Calculated properties

crystal & space group & case & method & remark & equilibrium activation energy for diffusion by the vacancy mechanism, relative to its most stable site [eV] \\
\hline
W & Pm-3n & dissolved Sn & optB86b-vdW on r2SCAN geometries & the same calculation in r2SCAN missed its lab check on differences between solutes & 5.95 \\